4H-silicon carbide, vanadium incorporated on the silicon sublattice complexed with chlorine incorporated on the carbon sublattice, 4H polytype, charge -1, spin 3/2, on the hexagonal site of C and the hexagonal site of Si, about Cs symmetry, nucleus: Cl with 2 Si at 2.19 to 2.20 Å and 1 V at 2.34 Å, part of the defect, 2.34 Å from the atom with the most spin by PBEsol on HSE06 geometries (remark: the sign means little, as η is near 1) → ³⁵Cl nuclear quadrupole coupling constant e²qQ/h 18.7 MHz